Calculations on wurtzite ZnSe (+2% equibiaxial strain in (11-20), other strain components zero) with r2SCAN yield a strain energy of 8.104 meV atom⁻¹ and an average in-plane normal stress (+ tensile, − compressive) of 2.867 GPa.
With PBEsol, we obtain for CuTi2Zr (space group P4/mmm) a Θ_D (elastic) of 355.0 K.
Calculations on Al2InScN4 (space group C2/m) (under 2 GPa) with PBEsol yield a volume per atom of 10.0 Å3/atom.
Calculations on Ta2AlLuO8 (space group P2/m) with PBEsol yield a static dielectric constant of 66.1.
With MACE-MPA-0 (machine-learned potential), we obtain for Cd2Au2Ba3As4 (space group P-3m1) (same cell size and shape as Ba3Au2Zn2As4) a lowest Γ-point phonon frequency excluding acoustic modes (imaginary reported as negative) of 34.88 cm⁻¹.
Calculations on AlSc2N3 (space group P21/m) with PBEsol yield a bulk modulus of 222 GPa.
With LDA, we obtain for ZnCuEu2 (space group R3m) an electronic DOS in a window of about ±0.2 eV centered on the Fermi energy of 1.216 states/eV per atom, a ⟨v_F⟩ of 2.465 10⁵ m/s, a spin polarization around the Fermi energy of 37.18 % and a highest spin magnetic moment among all atomic sites of 6.787 μ_B.
Calculations on Ir2CaSiGe (space group I4mm) with MS1 yield a volume per atom of 17.2 Å3/atom.
Calculations on Ni2TiB2 (space group I4/mmm) with r2SCAN yield a ΔE_f of -0.62 eV/atom.
With r2SCAN, we obtain for Mg7CaSeSTe6 (space group Pm) a density of 3.495 g cm⁻³, a mean NN distance of 2.643 Å, a lattice parameter a of 7.237 Å, a b-axis lattice constant of 9.039 Å, a c of 7.892 Å and a lattice angle β of the conventional cell of 90.54 deg.
Calculations on ZnSr5O6 (space group C2/m) with rigid-ion Morse (force field) yield a Voigt–Reuss–Hill shear modulus of 41.21 GPa, a Young's modulus (Voigt–Reuss–Hill average) of 104.5 GPa, a Poisson's ratio ν_H in the Hill approximation of 0.269, a longitudinal acoustic velocity (polycrystalline average) of 4.976 km/s, a transverse acoustic velocity v_T in polycrystalline form of 2.799 km/s and a Θ_D (elastic) of 369.7 K.
Calculations on GaAlB2N4 (space group R3m) (-1% biaxial strain in the (0001) plane) with r2SCAN yield a strain energy of 3.348 meV atom⁻¹ and an average in-plane normal stress (+ tensile, − compressive) of -6.010 GPa.
Calculations on MoSi5Sn6 (space group P3m1) with PBEsol (remark: without LO-TO splitting) yield a highest Γ-point phonon frequency of 338 cm⁻¹.
With LAK, we obtain for PbB2SnO6 (space group R-3) (ε_[0001] = +2%, uniaxial) a strain energy of 0.937 meV atom⁻¹ and a uniaxial stress σ (positive in tension) of 1.532 GPa.
With r2SCAN, we obtain for ZnCdMg6 (space group I4/mmm) a calculated energy band gap of 0.00 eV.
Calculations on SrGeSeO6 (space group P312) with r²SCAN+D3(BJ)-ATM yield a m_e* of 0.58 mₑ.
Calculations on IrAuS2 (space group R-3m) with PBEsol yield a m_e* of 0.37 mₑ.
With r2SCAN, we obtain for Mn4S3Te (space group Cm) (remark: not the ground state) a ΔE_f of -0.90 eV/atom.
Calculations on TiZnN2 (space group I-42d) (+3.38% [001]/[100] shear strain) with DD-PBE0 yield a calculated direct gap E_g,dir of 3.542 eV.
Calculations on MgTe (space group F-43m) ((001) biaxial strain, ε = +1.6%) with r2SCAN yield a lowest Γ-point phonon frequency excluding acoustic modes (imaginary reported as negative) of 231.4 cm⁻¹, a direction-averaged lattice contribution to the thermal conductivity at 300 K of 19.72 W/(m K), a κ_lat ⊥ c at 300 K of 19.76 W/(m K), a lattice thermal conductivity κ_L along c at 300 K of 19.63 W/(m K) and an average κ_L at 300 K (isotopically pure) of 21.07 W/(m K).
With HSE06, we obtain for Sc2CF2 (space group P-3m1) a calculated energy band gap of 1.92 eV.
Calculations on GaPdLi2 (space group F-43m) with PET-OMAD-S (machine-learned potential) yield a bulk modulus of 73 GPa.
With LAK, we obtain for Au2HfMg (space group Fm-3m) (same cell size and shape as MgHfPd2) an electronic DOS in a window of about ±0.2 eV centered on the Fermi energy of 0.444 states/eV per atom and a ⟨v_F⟩ of 7.306 10⁵ m/s.
Calculations on BiLuSr2O6 (space group C2/m) with HSE06 yield a calculated direct gap E_g,dir of 3.769 eV.